Computed values

Cd5SSe2Te2 (Cm) was studied in r²SCAN (remark: doubtful: the cell and its end members may not have kept one structure), where its mixing energy relative to Cd5STe4 and Cd5SSe4 in the C2/m structure equals 11.12 meV atom⁻¹.

A (11-20) slab of FeCoNi2 intermetallic (P-3m1) (t_film = 7.4 Å) was studied in HSE06, where its maximum site-projected spin moment equals 3.427 μB.

The (010) surface of Ti6Ir5 (Cmmm) (19.0 Å film) was studied in PBEsol, where its surface energy per unit area equals 2.2 J m-2.

Within PBEsol, CsHg3RbS8Sn2 (P1) is found to have a bulk modulus K of 17 GPa.